Computed values

compound	space group	theory	calculated electronic band gap [eV]
tetragonal NbNaK₂Se₄	I-42m	HISS	2.7